We ran HSE06+D3 on β-PbO (Pbcm, orthorhombic) (at 2 GPa) and found that its longest Pb bond length in the first coordination shell is 2.449 Å and its volume strain ε<sub>V</sub> is -8.082 %.